Calculated properties

| Compound | Space group | Case | Functional | Remark | Formation energy [eV per atom] |
|---|---|---|---|---|---|
| Nb$_2$CSb MAX phase | - | - | AM05 | - | -0.49 |
| tetragonal ZrNb$_2$N | P4/nmm, No. 129 | - | HSE06 | - | -0.90 |
| hexagonal SrHOCl | P6$_3$mc, No. 186 | - | PBEsol | - | -2.20 |
| BaSc2SnO6 | P4/mmm | - | PBEsol | - | -2.43 |
| orthorhombic WMoRuNi | Pmm2, No. 25 | - | HSE06 | doubtful: it includes the strain energy of another functional's geometry | 0.14 |
| Cr2MoSe4Te2 | P3m1 | - | HSE06 | not the ground state; doubtful: it includes the strain energy of another functional's geometry | -0.12 |
| Sc3RuIr2Ga3 | P-62m | - | PBEsol | - | -0.78 |
| BaAgCl6 | C2/m | - | HSE06 | doubtful: it includes the strain energy of another functional's geometry | -0.93 |
| monoclinic ordered Si$_{2.5}$Sn$_{1.5}$C | Cm, No. 8 | - | PBEsol | - | 0.32 |
| tetragonal Cr$_2$Ru$_5$Rh$_5$ | P4mm, No. 99 | P4mm order with 62% unlike pairs | MS2 | doubtful: it includes the strain energy of another functional's geometry | 0.08 |
| TlHBr2 | I4/mcm | - | HSE06 | - | -0.65 |
| monoclinic Na$_3$BrI$_2$ | Cc, No. 9 | - | MACE-MPA-0 (machine-learned potential) | - | -1.45 |